{"compound": "GaSe (monolayer, free-standing), defect: V_Ga", "method": "hybrid DFT (HSE06)", "remark": "such values missed their lab check", "E(+/0) - E_VBM [eV]": 0.72, "E_CBM - E(+/0) [eV]": 2.12, "ε(+1/0) vs. vacuum [eV]": -5.59, "E(0/-) - E_VBM [eV]": 0.78, "E_CBM - E(0/-) [eV]": 2.07, "ε(0/-1) vs. vacuum [eV]": -5.54}
{"compound": "monoclinic HfO2", "space_group": "P2_1/c, No. 14", "system": "Hf-site Ru, total spin moment of 2 μB in the 0 charge state and 1 μB in the -1 charge state", "method": "DD-r²SCAN", "remark": "such values missed their lab check", "photon energy of vertical emission on electron capture at charge 0, if radiative [eV]": 2.52, "vertical electron photoionization energy of the defect in charge state -1 [eV]": 4.28}
{"compound": "amorphous InGaZnO4 with a low mass density of 4.75 g cm⁻³", "system": "O atom (bonded to 1 In and 2 Ga; 3.51 Å from the defect) at interstitial H (charge +1; as a hydroxyl; nearest metals Ga at 2.4 Å, Zn at 2.6 Å, Ga at 3.2 Å, In at 3.2 Å and Ga at 3.4 Å)", "method": "DFT (r2SCAN)", "remark": "not checked against measurements; a learned potential made the glass; includes a lasting rearrangement of the glass; without the cell's charged background, about 0.2 eV higher per unit of positive charge; with the core hole its sign may differ", "initial-state O 1s core-level shift (CLS) from the mean O binding energy in the defect-free film [eV]": -0.06, "O 1s binding energy shift in the initial-state approximation, relative to the same atom without the defect [eV]": 0.07}
{"compound": "gaseous PH2Me", "system": "name: methylphosphine", "method": "ωB97X-D3(BJ)", "P–H distance (center to ligand) [Å]": 1.416, "phosphorus–carbon distance [Å]": 1.850, "C-P-H bond angle [degrees]": 98, "angle H-P-H [degrees]": 94}